formula  space group  case  theory  ionization potential (IP) [eV]
Ga3AlO6  R-3  (10-11) surface, ending in AlO over O, from the bulk band edges  r2SCAN  7.42
ZnSO4(100) surface  Pnma, no. 62  half a plane of Zn termination above 3 O, from the bulk band edges  HSE06  8.41
Zn2BaF6(10-11) surface  P-31m, no. 162  F termination above F and Zn, from the bulk band edges  HSE06  9.25
Li2CuO2  C2/m  (001) surface, ending in Li over O, from the bulk band edges  HSE06  4.21